compound & symmetry & case & method & result \\
\hline
SmNbO4 & C2/c & - & HISS & largest on-site spin moment 4.892 μ_B \\
CaPd4Ga6 & P-6m2, No. 187 & Al(Ga) (11-fold site), 5.56% Al-doped & r²SCAN & density of states N(E) averaged over approximately E_F ± 0.4 eV 0.335 states/eV per atom \\